Calculations on electrons in CdPtF6 [R-3] with HSE06 + SOC yield a Seebeck coefficient at 900 K and a carrier concentration of 1e+18 cm⁻³ of -809 μV K⁻¹, a Seebeck coefficient at 900 K and a carrier concentration of 1e+19 cm⁻³ of -610 μV K⁻¹, a Seebeck coefficient at 900 K and a carrier concentration of 1e+20 cm⁻³ of -412 μV K⁻¹ and a Seebeck coefficient at 900 K and a carrier concentration of 1e+21 cm⁻³ of -215 μV K⁻¹.
With HSE06 + SOC, we obtain for n-type carriers in As4Ca3Ga2 [Pnnm, no. 58] a Seebeck coefficient at 900 K and a carrier concentration of 1e+18 cm⁻³ of -535 μV K⁻¹, a Seebeck coefficient at 900 K and a carrier concentration of 1e+19 cm⁻³ of -383 μV K⁻¹, a Seebeck coefficient at 900 K and a carrier concentration of 1e+20 cm⁻³ of -210 μV K⁻¹ and a Seebeck coefficient at 900 K and a carrier concentration of 1e+21 cm⁻³ of -50 μV K⁻¹.
Calculations on p-type carriers in B7Li3O12 [P-1, no. 2] with r²SCAN + SOC (remark: The holes are so heavy that they may hop rather than move in bands, which the calculation assumes) yield a Seebeck coefficient at 900 K and a carrier concentration of 1e+18 cm⁻³ of 779 μV K⁻¹, a Seebeck coefficient at 900 K and a carrier concentration of 1e+19 cm⁻³ of 580 μV K⁻¹, a Seebeck coefficient at 900 K and a carrier concentration of 1e+20 cm⁻³ of 382 μV K⁻¹ and a Seebeck coefficient at 900 K and a carrier concentration of 1e+21 cm⁻³ of 182 μV K⁻¹.
With r²SCAN + SOC, we obtain for p-type carriers in O5PdSe2 [C2/c, no. 15] (remark: The undoped crystal's own electrons and holes change the coefficient by 10 μV/K or more up to 10¹⁸ per cm³ at 900 K, and the second set's often at heavier doping and lower temperature too. Those values hang on the gap, and on giving electrons and holes the same relaxation time. r2SCAN usually makes a gap too narrow. HSE06 gives these bands a gap of 2.84 eV) a Seebeck coefficient at 900 K and a carrier concentration of 1e+18 cm⁻³ of 489 μV K⁻¹, a Seebeck coefficient at 900 K and a carrier concentration of 1e+19 cm⁻³ of 576 μV K⁻¹, a Seebeck coefficient at 900 K and a carrier concentration of 1e+20 cm⁻³ of 382 μV K⁻¹ and a Seebeck coefficient at 900 K and a carrier concentration of 1e+21 cm⁻³ of 179 μV K⁻¹.